Calculated properties

AuCuSn8 (C222); PBE; formation energy per atom: -0.03 eV/atom
InAs, (110) surface plane, 6.6 Å film; LDA; E_vac − E_CBM: 4.54 eV [measured: electron affinity 4.9 eV (single crystal, (110) face, photoelectric threshold minus gap)]